## α-cristobalite SiO2(101) with 4.9 single silanols per nm², reaction O-H* + O-Sn(NMe2)3* → (O)2Sn(NMe2)2* + HNMe2 (later ligand exchange; following O-H* + Sn(NMe2)4 → O-Sn(NMe2)3* + HNMe2; the grafted Sn is bonded to one O of the surface), 1.63 nm² cell
HSE06-D3(BJ)//r2SCAN+rVV10 results
remark: r2SCAN+rVV10 missed its lab check on barriers; a higher saddle may lie on the way; the saddle covers only a later part of the step
activation energy Ea: 0.26 eV
overall Ea (max. rise from any state to a later state, incl. desorption): 0.26 eV